{"formula": "LaO₃", "sg": "Cmcm", "xc": "PBEsol", "density of states within about 0.2 eV of the Fermi level [states/eV per atom]": 0.212}